Computed values

Crystal, Space group, Case, Method, Result
VC, Cmcm, -, PBEsol, D(E) averaged from about 0.2 eV below to about 0.2 eV above EF 0.502 states/eV per atom; average Fermi velocity 4.614 10⁵ m/s; isotropically averaged Drude plasma energy 6.327 eV; direction-averaged ρλ 6.626 10⁻¹⁶ Ω m²
TiVNi, I4mm, -, r2SCAN+rVV10, D(E) averaged from about 0.2 eV below to about 0.2 eV above EF 1.015 states/eV per atom; average Fermi velocity 2.456 10⁵ m/s; isotropically averaged Drude plasma energy 4.279 eV; unscreened plasma energy in the basal plane 4.063 eV; free-carrier plasma energy in the c direction 4.681 eV; direction-averaged ρλ 8.671 10⁻¹⁶ Ω m²
SnSi2Ge3, P3m1, -1% biaxial strain in the (0001) plane, r²SCAN, D(E) averaged from about 0.2 eV below to about 0.2 eV above EF 0.043 states/eV per atom; E_strain 2.733 meV atom⁻¹; mean in-plane stress σ∥ (positive = tensile) -1.739 GPa
cubic La3Sn, Pm-3m, -, LDA, D(E) averaged from about 0.2 eV below to about 0.2 eV above EF 1.151 states/eV per atom
Ti2VMoC4, P2/m, -, LAK, D(E) averaged from about 0.2 eV below to about 0.2 eV above EF 0.377 states/eV per atom
trigonal AlMo2N4V, P3m1, -, HSE06, D(E) averaged from about 0.2 eV below to about 0.2 eV above EF 0.181 states/eV per atom
orthorhombic Mo2TaTi, Pmmm, -, r2SCAN+SOC, D(E) averaged from about 0.2 eV below to about 0.2 eV above EF 1.097 states/eV per atom; average Fermi velocity 4.678 10⁵ m/s
tetragonal Al3Co2Pd, P4/mmm, -, r2SCAN+rVV10, D(E) averaged from about 0.2 eV below to about 0.2 eV above EF 0.298 states/eV per atom